Simulation summary

Formula	Symmetry	Method	Computed bandgap [eV]
elpasolite Cs2KAlF6	Fm-3m	HSE06	9.2